First-principles data

Nb3B4 (Immm, no. 71), (001) biaxial strain, ε = -1% by DFT-PBE → DOS within ~0.2 eV of E_F 0.298 states/eV per atom, strain energy 4.152 meV/atom, average in-plane normal stress (+ tensile, − compressive) -6.194 GPa
ordered Si0.5Ge0.5 (P63/mmc, no. 194) by revPBE → DOS within ~0.2 eV of E_F 0.364 states/eV per atom, mean Fermi speed 11.05 10⁵ m/s
Zn2Pd2Y3Li (R-3m, no. 166) by DFT-PBE → DOS within ~0.2 eV of E_F 1.049 states/eV per atom
WAsBr (P-6m2, no. 187), external pressure of 2 GPa by rev-vdW-DF2 → DOS within ~0.2 eV of E_F 0.743 states/eV per atom